First-principles data

Q: What does PBEsol on HSE06 geometries give for Sb on Ga's site in zinc-blende GaP [F-43m] (charge -1, spin 1/2, about C3v symmetry, nucleus: Sb with 3 P at 2.59 Å, part of the defect and with the most spin) (remark: the isotropic part lacks core polarization; in a test radical the isotropic part was over 25% off the all-electron value)?
A: The isotropic ¹²¹Sb hyperfine coupling a is 2013 MHz and the axial ¹²¹Sb hyperfine coupling b (A∥ = a + 2b) is 200 MHz.

Q: What does PBEsol on HSE06 geometries give for the Sb$_\text{Sn}$–N$_\text{O}$ pair in rutile SnO$_{2}$ [#136] (charge +1, spin 1/2, about Cs symmetry, nucleus: Sb with 5 O at 1.98 to 2.01 Å and 1 N at 2.07 Å, part of the defect, 2.07 Å from the atom with the most spin) (remark: the isotropic part lacks core polarization; in a test radical the isotropic part was over 25% off the all-electron value)?
A: The isotropic ¹²¹Sb hyperfine coupling a is -239 MHz and the axial ¹²¹Sb hyperfine coupling b (A∥ = a + 2b) is -7.27 MHz.